Calculated properties

According to PBE+D3(BJ), In3Cu7 (space group C2) has a density of states within about 0.2 eV of the Fermi level of 0.266 states/eV per atom.
According to LAK, NbMo (space group Cmm2) (-1.5% biaxial strain in the (001) plane, other dimensions held) has a density of states within about 0.2 eV of the Fermi level of 0.626 states/eV per atom.
At the PBE level, HfWV2Si4 (space group Pm) shows a density of states within about 0.2 eV of the Fermi level of 0.722 states/eV per atom, a spin polarisation near the Fermi level of -3.36 % and a largest spin moment on one atom of 0.623 μB.
According to LDA, Pb4AuRh (space group I422) has a density of states within about 0.2 eV of the Fermi level of 0.544 states/eV per atom.
According to WC, AgTi (space group P-6m2) has a density of states within about 0.2 eV of the Fermi level of 1.402 states/eV per atom and a mean Fermi velocity of 2.542 10⁵ m/s.
According to RPBE, PtMoCSn (space group P3m1) (at a pressure of 12 GPa) has a density of states within about 0.2 eV of the Fermi level of 0.650 states/eV per atom.
According to RPBE, Ta2NbC3 (space group Immm) (on the lattice of Ta2VC3) has a density of states within about 0.2 eV of the Fermi level of 0.290 states/eV per atom.
At the r2SCAN level, HfTi2CN2 (space group Imm2) (under uniaxial strain of -1% in the [100] direction) shows a density of states within about 0.2 eV of the Fermi level of 0.348 states/eV per atom.
According to LDA, NbRuRhCo (space group Pmmm) (+4.5% biaxial strain in the (001) plane) has a density of states within about 0.2 eV of the Fermi level of 1.036 states/eV per atom and a mean Fermi velocity of 3.539 10⁵ m/s.
According to PBE, BaMnPBi (space group I4/mmm) (remark: not the ground state) has a density of states within about 0.2 eV of the Fermi level of 0.667 states/eV per atom, a spin polarisation near the Fermi level of -11.98 % and a largest spin moment on one atom of 3.391 μB.
According to PBEsol, hafnium mononitride (space group P6_3/mmc) has a density of states within about 0.2 eV of the Fermi level of 0.254 states/eV per atom.
According to PBEsol, Co5PtFeMn (space group Pmmm) (remark: doubtful) has a density of states within about 0.2 eV of the Fermi level of 1.474 states/eV per atom and a spin polarisation near the Fermi level of -5.44 %.